First-principles data

[PBEsol+DMFT] Cu2ZnSnS4 [I-42m], cobalt substitutional on copper, 1 in 8: largest persistent d-electron local moment in the paramagnet = 1.899 μB, largest instantaneous d-shell magnetic moment = 1.979 μB
[r2SCAN meta-GGA] MgScCu2Ga2 [P-3m1], (11-20) surface, 8.5 Å film: surface energy = 1.4 J/m2
[rVV10] HfPtTe4 [P-3m1], neutral vacancy on the platinum sublattice, 24-atom cell, from the pure elements: ΔE_f = 2.6 eV
[HISS] K2PbSSe(010) slab [P21/m], 10.8 Å film: computed lowest direct band-gap energy E_dir = 2.311 eV
[HSE06 hybrid DFT] RbReO4(001) slab [I41/a], 16.2 Å film: computed bandgap = 6.0 eV
[vdW-DF3-opt2] NbAuSe2(10-10) slab [P63/mmc], 8.9 Å film: work function Φ = 4.6 eV
[r2SCAN meta-GGA] Ti5Te4 [I4/m]: density of states within about 0.4 eV of the Fermi energy = 0.853 states/eV per atom
[HSE06 hybrid DFT] AgCdGaSe3 [Cc]: formation energy = -0.6 eV/atom
[r2SCAN meta-GGA] La2InGe(010) slab [Amm2], 13.9 Å film: surface energy = 1.1 J/m2
[PBEsol+SOC] ScNbCo2 [P4/mmm]: magnetic moment per atom = 0.4 Bohr magnetons per atom
[HSE06 hybrid DFT] Ba3Ga2Ge2(010) slab [Immm], 12.4 Å film: computed bandgap = 0.0 eV
[GGA-PBEsol] Fr2TaOCl5 [I4mm]: formation energy = -1.9 eV/atom